HSE06 on r2SCAN geometries run on amorphous In-Ga-Zn oxide (In:Ga:Zn = 10:1:1), O atom (bonded to 4 In at 2.10 to 2.29 Å), defect-free, quenched sample 2 (remark: such values missed their lab check; a learned potential made the glass) finished: ¹⁷O QCC (C_Q) = -2.13 MHz
HSE06 on r2SCAN geometries run on amorphous phase of In-Ga-Zn-O with 5:1:3 cation stoichiometry, O atom (bonded to 3 In and 1 Ga; to 2 In and 1 Ga without the defect; 2.70 Å from the defect) at an O vacancy (charge +2; the missing O was bonded to 3 In and 1 Ga; nearest metals In at 2.3 Å, In at 2.3 Å, Ga at 2.5 Å, In at 2.6 Å and In at 3.4 Å) (remark: such values missed their lab check; a learned potential made the glass) finished: ¹⁷O QCC (C_Q) = 3.34 MHz
r²SCAN run on InGaZnO4 quenched into the amorphous state at 270 K ps⁻¹, O atom (bonded to 1 In and 2 Ga; 3.65 Å from the defect) at interstitial H (charge -1; as H on metal; nearest metals In at 1.8 Å, In at 1.9 Å, In at 2.6 Å, Zn at 3.2 Å and In at 3.6 Å) (remark: such values missed their lab check; a learned potential made the glass; usually not the lowest form at this charge) finished: ¹⁷O QCC (C_Q) = 5.37 MHz, EFG tensor asymmetry = 0.60
r²SCAN run on amorphous phase of In-Ga-Zn-O with 5:1:6 cation stoichiometry, O atom (bonded to 2 In and 2 Zn; 3.07 Å from the defect) at an O vacancy holding one H (charge -1; as H on metal; the missing O was bonded to 2 In and 2 Zn; nearest metals In at 1.6 Å, In at 1.9 Å, In at 2.5 Å, Zn at 2.5 Å and Zn at 2.8 Å) (remark: such values missed their lab check; a learned potential made the glass; it may ionize in a larger cell; metals trap two of the electrons, and in HSE06 such forms are almost never as stable as charge +1; includes a lasting rearrangement of the glass; the sign means little, as η is near 1) finished: ¹⁷O QCC (C_Q) = -2.70 MHz, EFG tensor asymmetry = 0.99